IrPtAl2 [P4/mmm] / LDA (VWN) / near-Fermi-level density of states (DOS, window half-width ≈ 0.2 eV) 0.394 states/eV per atom / mean Fermi speed 5.447 10⁵ m/s
CaZn5 [P6/mmm] / DFT (PBEsol) / near-Fermi-level density of states (DOS, window half-width ≈ 0.2 eV) 0.334 states/eV per atom / orientationally averaged unscreened plasma frequency 6.194 eV / intraband plasma frequency ω_p (E ∥ ab) 5.924 eV / ω_p ∥ c 6.700 eV / directionally averaged resistivity–mean free path product 11.87 10⁻¹⁶ Ω m² / resistivity–mean free path product in the basal plane 12.27 10⁻¹⁶ Ω m²
WPtPd2Si4 [Pm], at the lattice parameters of CoPtPd2Si4 / BLYP / near-Fermi-level density of states (DOS, window half-width ≈ 0.2 eV) 0.440 states/eV per atom
MgLa2WO6 [R-3], +3.6% (11-20) biaxial strain / DFT (PBE) / near-Fermi-level density of states (DOS, window half-width ≈ 0.2 eV) 0.668 states/eV per atom / energy difference ΔE with respect to the unstrained lattice 21.34 meV atom⁻¹ / mean in-plane stress (negative in compression) 6.577 GPa
InFeO3 [P6_3/mmc] / SCAN / near-Fermi-level density of states (DOS, window half-width ≈ 0.2 eV) 0.223 states/eV per atom / spin polarization ratio near the Fermi energy 33.36 % / max. atomic spin moment m_s 4.069 μB
Hf3VAlSi3 [Pm], ε_[010] = +2.4%, uniaxial / DFT (PBEsol) / near-Fermi-level density of states (DOS, window half-width ≈ 0.2 eV) 0.343 states/eV per atom / energy difference ΔE with respect to the unstrained lattice 4.998 meV atom⁻¹ / axial stress under uniaxial loading (tensile positive) 4.155 GPa
AgCu5Sn2 [Pmm2], +1.6% (001) biaxial strain / DFT (PBEsol) / near-Fermi-level density of states (DOS, window half-width ≈ 0.2 eV) 0.246 states/eV per atom / mean in-plane stress (negative in compression) 2.433 GPa
TiMoGe2 [P-6m2], +1.6% (0001) biaxial strain / DFT (r2SCAN) / near-Fermi-level density of states (DOS, window half-width ≈ 0.2 eV) 0.605 states/eV per atom / mean Fermi speed 3.865 10⁵ m/s / energy difference ΔE with respect to the unstrained lattice 2.433 meV atom⁻¹ / mean in-plane stress (negative in compression) 1.597 GPa